Simulation summary

Compound; Space group; Functional; Result; measured
Ga (gallium); Cmcm; r²SCAN; "theoretical density 6.39 g/cm³; E_coh per atom 2.76 eV per atom; density of states at the Fermi level 0.307 per eV per atom"; "Ga (Cmce): cohesive energy 272 kJ/mol (enthalpy of atomisation); Ga (face-centred orthorhombic, Cmce): density 5.91 g/cm³ (293 K)"
PaAu2Cd; Fm-3m; r²SCAN; "theoretical density 14.44 g/cm³; energy above the convex hull of competing phases 43 meV/atom; E_coh per atom 3.97 eV per atom; density of states at the Fermi level 0.86 per eV per atom"; -